ordered Hf0.5Zr0.25Ti0.25Se2 (space group C2/m), vanadium dopant on a hafnium site, 1 of 8 replaced / r2SCAN+D3(BJ) / substitutional energy 2.49 eV
AgSb5Sn4(001) surface (space group I4/mmm), 15.0 Å thin film / LDA (remark: doubtful: it includes the strain energy of another functional's geometry) / surface energy per unit area 0.39 J/m²
BiSc2 (space group P4/nmm) / r2SCAN / V/N 24.5 Å^3/atom
FeHfMnSi2(100) surface (space group I-4m2), 7.4 Å thin film / PBEsol / electronic DOS in a window of about ±0.2 eV centered on the Fermi energy 0.843 states/eV per atom / spin polarisation near the Fermi level -9.82 % / maximum local spin moment 2.708 Bohr magnetons
IrLa2 (space group P-3m1) / r2SCAN / lattice parameter along the a axis 4.250 Å / lattice parameter c 6.831 Å / crystallographic density Dx 7.305 g cm⁻³ / average nearest-neighbor distance 2.869 Å / shortest interatomic contact 2.869 Å
Cr4TaTi (space group F-43m), zirconium dopant on a titanium site, 1 of 4 replaced / LDA / substitutional energy 0.47 eV
ordered Hf0.6Zr0.4S0.8Se1.2 (space group Cm) / r2SCAN+D3(BJ)+SOC / directionally averaged hole effective mass (harmonic mean) 0.303 m_0
Ag6Cu2Fe (space group Fmmm) / PBEsol / V/N 15.0 Å^3/atom
Cs3PS3 (space group R3m), neutral Li interstitial, 56-atom cell / HSE06 / computed largest gap near EF 1.750 eV / computed energy separation between the highest filled and lowest empty states 1.750 eV / total spin moment ms of the cell 1 Bohr magnetons / maximum local spin moment 0.312 Bohr magnetons
SSb4Sc5(100) surface (space group I4/mmm), 4.0 Å thin film / r2SCAN / surface energy per unit area 0.88 J/m²
GaSF (space group R3m), sheet, 3 layers / r2SCAN+D3(BJ) / cleavage energy 0.99 J/m²
AsK(001) surface (space group P212121), 17.3 Å thin film / WC / electron affinity (EA) 0.65 eV
NbRh8 (space group I4/mmm), (001) surface, 5.7 Å film / PBEsol / computed energy band gap 0.00 eV
In2N4ScY (space group I-4m2) / PET-OMAD-S (machine-learned potential) / C44 104.4 GPa / Poisson's ratio (Voigt–Reuss–Hill average) 0.264 / longitudinal wave velocity of the polycrystalline aggregate 6.525 km/s / speed of sound (shear waves, polycrystal) 3.696 km/s / θD from elastic constants 524.1 K
B2Pt3 (space group R-3c) / BLYP (remark: doubtful: it includes the strain energy of another functional's geometry) / heat of formation -0.14 eV per atom
Y2ZrAs3 (space group I4/mmm), (100) surface, 8.0 Å film / mBEEF / work function 3.74 eV
GeSbV, film, in (100) orientation,, ca. 7 Å thick, in the ordered crystal's own setting, outermost V sites occupied by Ta / LDA / work function 4.59 eV
B2PSb(11-20) surface (space group R3m), 6.9 Å thin film / HSE06 / electron affinity (EA) 4.48 eV
Al2As5B2In (space group P1), neutral boron-site vacancy (site 2 of 2), 30-atom supercell, referenced to the pure elements / HSE06 (remark: doubtful: it includes the strain energy of another functional's geometry) / formation energy 0.96 eV
GeYZr(100) surface (space group I4/mmm), 8.2 Å thin film / PBEsol / computed energy band gap 0.00 eV
AuLa2Mg4Pd (space group Amm2) / OFR2 / electronic DOS in a window of about ±0.4 eV centered on the Fermi energy 0.622 states/eV per atom
Cu6InZn6 (space group C2/m), neutral indium on the copper site (site 2 of 2), supercell of 26 atoms / LDA / electronic DOS in a window of about ±0.4 eV centered on the Fermi energy 0.218 states/eV per atom
IrO3Sr2, film, in (100) orientation,, ca. 7 Å thick, in the ordered crystal's own setting, outermost Ir sites occupied by Cu / r2SCAN (remark: doubtful) / work function 2.62 eV
Ga3Nb10Sn3 (space group P1), neutral hydrogen interstitial defect, supercell of 32 atoms / r2SCAN+SOC / electronic DOS in a window of about ±0.4 eV centered on the Fermi energy 0.562 states/eV per atom